| Compound | System | Theory | Remark | Result |
|---|---|---|---|---|
| bare monoclinic HfO2(-111) | one impact of a neutral 50 eV Ne atom, incident along the normal, aimed at a point 0.1 Å from the highest Hf atom, on a line that passes 1.69 Å from O at the top and 0.10 Å from Hf 0.9 Å below the top, slab at 0 K, at the moment of the greatest force on the projectile | RPBE on r²SCAN geometries | not checked against measurements; the pseudopotentials make the closest collision's repulsion too high; one trajectory, not a mean | potential energy (relative to the slab at rest and the projectile far away) 45.98 eV |
| low-density non-crystalline InGaZnO<sub>4</sub> (mass density 5.24 g/cm³) | O atom (neighbours Ga at 1.88 Å (which has 4 O), Ga at 1.92 Å (5 O), In at 2.11 Å (4 O); 3.41 Å from the defect) at an O vacancy (charge 0; the missing O was bonded to 2 In and 2 Zn; nearest metals In at 1.8 Å, In at 2.2 Å, Zn at 2.5 Å and Zn at 2.6 Å) | r²SCAN with half a core hole | such values missed their lab check; a learned potential made the glass | shift of the onset of the O K-edge absorption (relative to the same atom without the defect) -0.48 eV; shift of the centroid of the O K-edge absorption (relative to the same atom without the defect) 0.53 eV |
| amorphous Si3N4 | reaction Si-N + H2S → Si-SH + H-N of one molecule with one Si-N bond, at one 1.82 Å bond picked for a low transition state, with the attacked Si bonded to 4 N, and the leaving N to 3 Si at angles of 90° and 134° to the bond | PBE0-D3(BJ) on r²SCAN+rVV10 geometries | barely checked against measurements; a learned potential made the glass; other bonds change too; probably about 0.2 eV too low, to judge by coupled cluster on molecules; the highest of 2 saddles | transition-state energy (relative to the free gas and the empty glass) 2.84 eV |
| a-SiO<sub>2</sub> (4.1 Si-CH<sub>3</sub>/nm²) | C atom (in a molecule with no bond to the surface; bonded to H, C and N; 1.4 Å below the adsorbate-free surface's top heavy atom) of intact adsorbed imidazole, coverage 0.69 per nm² | r²SCAN ΔSCF on r²SCAN+rVV10 geometries | its lab check passed, but had no case like this; one small patch, and a learned potential made the glass | core-level C 1s binding energy (from the vacuum level of the adsorbate-free surface, calibrated to one measured line) 289.87 eV |
| bare Co(0001) | reaction MoCl5 → MoCl4* + Cl* at a full inhibitor layer of (dimethylamino)trimethylsilane (bound by SiMe3(NMe2) → SiC5H14N* + ½ H2; 2.0 per nm²), less one molecule per cell,, 1.47 nm² cell, gas at 10 Pa | transition-state theory on rev-vdW-DF2//r²SCAN+rVV10 | not checked against measurements; with estimated vibrations | Arrhenius activation energy of the reaction from the adsorbed state (400 °C) 0.21 eV; log10 of the rate constant of the reaction from the adsorbed state in s⁻¹ (400 °C) 11.7; log10 of the reverse rate constant in s⁻¹ (400 °C) 12.9; log10 of the forward rate per site in s⁻¹, ignoring the reverse reaction (400 °C) 4.1 |
| reaction Mo(CH3NCH2)(N(CH3)2)3* → Mo(N(CH3)2)3* + CH3NCH2* on Si-terminated tetragonal MoSi2(112) | - | harmonic transition-state theory on rev-vdW-DF2 | this method missed its lab check on barriers; the saddle has no imaginary mode on a rigid slab; the surface itself rearranges | log10 of the forward rate constant in s⁻¹ (200 °C) 5.3; log10 of the forward rate constant in s⁻¹ (300 °C) 6.4; log10 of the forward rate constant in s⁻¹ (400 °C) 7.3; log10 of the backward rate constant in s⁻¹ (300 °C, per site at unit coverages) -9.3 |
| ion-pair production in the gas phase (e + HCOF → FCO⁺ + H⁻ + e) | - | B2GP-PLYP-D3(BJ)//ωB97X-D3(BJ) | not checked against measurements | thermochemical threshold energy at 0 K 13.04 eV |
| H/Si(111) at a coverage of one H on every top-layer Si atom | etch step (*Si)SiH2Cl → *SiCl + SiH2(g) (SiH2 leaving), 1.15 nm² cell | RPBE//r²SCAN+rVV10 | r2SCAN+rVV10 missed its lab check on barriers; a lower path may exist; the products lie above the transition state; the saddle covers only part of the step; the saddle may be that of another motion | activation barrier 2.24 eV; overall barrier (largest rise from any state to a later one, desorption included) 2.39 eV |